Calculated properties

crystal & symmetry & case & observed & method & result \\
\hline
tetragonal CuSc3As2Te2 & P-4m2, tetragonal & - & - & optB88-vdW & theoretical band gap 0.49 eV \\
NICl & P-1 & - & - & PET-OMat-S+D3(BJ) (machine-learned potential) & highest zone-centre vibration of the computed cell 2417 cm⁻¹ \\
orthorhombic MnTe & Cmc21, orthorhombic & +2.4% strain along [100], no Poisson relaxation & unstrained MnTe (NiAs type, P63/mmc): ordered moment = 5 μB (for Mn) & PBE0-1/3 & highest zone-centre vibration of the computed cell 185.7 cm⁻¹; largest spin moment on one atom 4.692 μB; energy relative to the unstrained cell 3.469 meV/atom; uniaxial stress, positive in tension 1.408 GPa \\
monoclinic Mg2Cd2HgSeTe4 & Cm, monoclinic & - & - & HSE06 hybrid DFT & highest zone-centre vibration of the computed cell 277.1 cm⁻¹; energy of mixing from Cd4HgSeTe4 and Mg4HgSeTe4 in the Imm2 structure 1.373 meV/atom \\
cubic ZrTaMo2 & Fm-3m, cubic & lattice fixed to that of ZrTaNb2 & - & DFT-LDA & density of states within about 0.2 eV of the Fermi level 1.239 states/eV per atom; mean Fermi velocity 5.044 10⁵ m/s \\
Mg3CdTeS3 & R3m & +1% uniaxial strain along [11-20], other dimensions held & - & HSE06 hybrid DFT & theoretical smallest direct gap 2.533 eV \\
3R-MoS2 & R3m & - & - & B1WC & theoretical smallest direct gap 2.474 eV \\
CoCr2SnO6 & R3 & - & - & HISS & mean electron mass 1.51 m_e \\
Tl2InH3F6 & C2/m & - & - & DFT (PBEsol) & energy of formation -1.68 eV/atom \\
orthorhombic Sc2HfS4 & Cmmm, orthorhombic & - & - & DFT-LDA & density of states within about 0.2 eV of the Fermi level 0.434 states/eV per atom \\
Na2In2SeTe3 & C2 & - & - & DFT-LDA & mean electron mass 0.17 m_e \\
cubic ZrV4W & F-43m, cubic & - & - & HSE06 hybrid DFT & lowest optical phonon at the zone centre (negative if imaginary) 155.5 cm⁻¹ \\